1. Si: silicon with 3 Si added, in charge state +2, structure d71937: PBEsol net change in energy since the start -0.53 eV
2. HfO2: monoclinic HfO2 with 3 H added, in charge state +1, structure 3cee5e: PBEsol net change in energy since the start -0.58 eV